We ran rev-vdW-DF2 on splitting of chemisorbed SiBrI$_{2}$ into adsorbed SiBrI and an iodine adatom on Si-terminated MoSi$_{2}$(112) with the tetragonal structure (remark: this method missed its lab check; the surface itself rearranges) and found that its activation barrier from the adsorbed reactant is 0.33 eV.
When SiH$_{3}$N(C(CH$_{3}$)(NCH(CH$_{3}$)$_{2}$))(CH(CH$_{3}$)$_{2}$)* → iPr-amd* + SiH$_{3}$* on the Si-terminated CoSi$_{2}$(111) surface (iPr-amd: N,N'-diisopropylacetamidinate) is calculated with r2SCAN+rVV10//rev-vdW-DF2 (remark: the same calculation in rev-vdW-DF2 missed its lab check), the activation barrier from the adsorbed reactant is 0.82 eV and the energy of the transition state relative to the gas-phase reactant is -0.30 eV.
When the reaction SiClF2* → SiF2* + Cl* on Si-terminated TaSi2(10-12) is calculated with r2SCAN+rVV10//rev-vdW-DF2 (remark: the same calculation in rev-vdW-DF2 missed its lab check), the activation barrier from the adsorbed reactant is 0.29 eV.
When hydrogen transfer from adsorbed C$_{2}$H$_{2}$ to the N-terminated ε-TaN(10$\bar{1}$1) surface to form adsorbed CHC is calculated with optB88-vdW//rev-vdW-DF2 (remark: the same calculation in rev-vdW-DF2 missed its lab check), the activation barrier from the adsorbed reactant is 1.29 eV and the energy of the transition state relative to the gas-phase reactant is -2.30 eV.
When the reaction CH3C(CH2)C(CH2)CH2* → CH3C(CH)C(CH2)CH2* + H* on Ru(10-15) is calculated with optB88-vdW//rev-vdW-DF2 (remark: the same calculation in rev-vdW-DF2 missed its lab check), the activation barrier from the adsorbed reactant is 0.63 eV.
When SiF$_{2}$I* → SiF$_{2}$* + I* on the Si-terminated NiSi$_{2}$(111) surface is calculated with RPBE//rev-vdW-DF2, the activation barrier from the adsorbed reactant is 0.80 eV.
We ran RPBE//rev-vdW-DF2 on the dissociation of adsorbed MoOBr$_{4}$ into adsorbed MoOBr$_{3}$ and Br on Mo/N-terminated β-Mo$_{2}$N(001) and found that its activation barrier from the adsorbed reactant is 0.02 eV and its energy of the transition state relative to the gas-phase reactant is -4.37 eV.
When CHNH$_{2}$* → NH$_{2}$* + CH* on the Si-terminated C49-TiSi$_{2}$(021) surface (a < c < b) is calculated with optB88-vdW//rev-vdW-DF2 (remark: the same calculation in rev-vdW-DF2 missed its lab check), the activation barrier from the adsorbed reactant is 1.09 eV.